Simulation summary

Formula; System; Method; Remark; Activation energy from the adsorbed state [eV]; ΔETS with reactants at infinite separation as reference [eV]; Activation energy of the reverse reaction starting from the adsorbed products [eV]
amorphous InGaZnO4 with 6.9 OH per nm²; "reaction O-AlMe(OiPr)* + H2O → O-Al(OH)(OiPr)* + CH4 (co-reactant's ligand exchange; following O-H* + AlMe2(OiPr) → O-AlMe(OiPr)* + CH4; the grafted Al is bonded to two O of the surface), 1.16 nm² cell"; rev-vdW-DF2//r²SCAN+rVV10; "r2SCAN+rVV10 missed its lab check on barriers; one patch of a glass that a learned potential made"; 1.28; 0.47; 1.96